Calculated properties

1. Sc2Ti4In3C3 (space group C2/c): r²SCAN average QTAIM atomic volume of Sc 10.9 Å3, average QTAIM atomic volume of Ti 10.4 Å3, average QTAIM atomic volume of In 27.9 Å3, average QTAIM atomic volume of C 15.0 Å3
2. Zr3ZnAl3Ge2 (space group P-62m): r²SCAN bare conduction-electron plasma energy Ep 2.73 eV, lowest of the three principal unscreened plasma energies 2.27 eV, ħω of the lowest plasmon 16.92 eV, solar absorptance of an opaque sample 46 %, T_lum (film thickness 10 nm) 17 %, spectral width of the indefinite-permittivity range 0.00 eV
3. YSiF7 (space group P2_1/c): r²SCAN electron DOS effective mass 9.9 m_0, conduction-band effective DOS at 300 K 7.8e+20 per cm³, energy offset of the second conduction band from the first 0.00 eV, effective mass of holes 22 m_0, m*_DOS,h 19 m_0, 300 K effective density of valence-band states NV 2.1e+21 per cm³
4. FeBr3 (space group R-3): r2SCAN+U+rVV10 electron DOS effective mass 8.9 m_0, conduction-band effective DOS at 300 K 6.7e+20 per cm³, energy of the next same-spin conduction band above the lowest conduction band 0.00 eV, effective mass of holes 3.6 m_0, m*_DOS,h 7.7 m_0, 300 K effective density of valence-band states NV 5.4e+20 per cm³
5. DyHg (space group Pm-3m): r²SCAN CIELAB lightness L* 75, a* 1, b* (CIELAB color) -3, chroma in the CIE L*a*b* colour space 3
6. PdF2 (space group P2_1/c): r2SCAN+rVV10 Bader partial charge averaged over Pd sites 1.18 e, Bader partial charge averaged over F sites -0.59 e
7. Ba3Er2Cu2PtO10 (space group C2/m): HSE (remark: 4f levels left out) calculated minimum direct band gap 3.51 eV, calculated band-gap energy (incl. SOC) 3.44 eV
8. Mo3MnB4 (space group Pmm2): r²SCAN (remark: metallic, and in good metals electrons carry most of the heat) K/μ 1.44, P-wave velocity VP 8.32 km s⁻¹, shear sound velocity 5.00 km s⁻¹, average speed of sound 5.53 km s⁻¹, Debye temp. 766 K, minimum lattice thermal conductivity κ_min 2.2 W/m·K
9. Ti4Rh5Cu (space group P4/mmm): r²SCAN resistivity × MFP, worst axis 52.7 ×10⁻¹⁶ Ω m²
10. ZnCr(BO3)2 (space group R-3): r2SCAN+U elastic modulus c15 10.5 GPa
11. Mg3Pt2 (space group Immm): r²SCAN wavelength of the reflectance dip 520 nm, reflectivity at the dip wavelength 43 %
12. Ce2Ti2SiO9 (space group C2/m): r2SCAN+U average QTAIM atomic volume of Ce 17.6 Å3, average QTAIM atomic volume of Ti 6.8 Å3, average QTAIM atomic volume of Si 2.7 Å3, average QTAIM atomic volume of O 13.4 Å3